First-principles data

Task: estimate the WC result for a sheet of Mg2PBr (remark: doubtful).
Answer: ionization potential 4.40 eV

Q: What does LDA give for an isolated sheet of BN?
A: The ionization potential is 6.13 eV.

Task: estimate the r2SCAN result for an isolated sheet of VSSe (biaxial in-plane strain ε = -1%) (remark: doubtful).
Answer: ionization potential 6.19 eV

Q: What does AM05 give for a sheet of YSbS3?
A: The ionization potential is 6.02 eV.

Task: estimate the HSEsol result for an isolated sheet of Y2Sb4Te9 (at the lattice parameters of Bi2Sb4Te9).
Answer: ionization potential 5.51 eV

Q: What does LDA give for an isolated sheet of MgZnPI (remark: doubtful)?
A: The ionization potential is 3.40 eV.

Task: estimate the HSE06 result for a sheet of Y2OSe2 (on the lattice of Bi2OSe2).
Answer: ionization potential 5.23 eV

Task: estimate the PBE result for an isolated sheet of ordered W0.5Mo0.5Se1.5Te0.5 (remark: doubtful).
Answer: ionization potential 5.28 eV

Q: What does LDA give for an isolated sheet of ZnGeI6?
A: The ionization potential is 6.02 eV.

Task: estimate the PBEsol result for an isolated sheet of GeSe.
Answer: ionization potential 4.27 eV

Task: estimate the r2SCAN result for an isolated sheet of SnS.
Answer: ionization potential 5.02 eV

Q: What does PBE give for an isolated sheet of ordered W0.5Mo0.5S2 (uniaxial strain of -0.75% parallel to the shortest primitive vector)?
A: The ionization potential is 5.80 eV.

Task: estimate the PBEsol result for an isolated sheet of VReS4 (at the lattice parameters of MoReS4).
Answer: ionization potential 5.66 eV

Task: estimate the r2SCAN result for a sheet of SnSb2Te4 (+3% biaxial strain in its plane).
Answer: ionization potential 5.23 eV

Task: estimate the PBE result for an isolated sheet of GeSb2Te4 (remark: doubtful).
Answer: ionization potential 4.97 eV

Task: estimate the PBEsol result for an isolated sheet of InS (in-plane uniaxial ε = +1.5%, ⊥ shortest lattice translation).
Answer: ionization potential 6.32 eV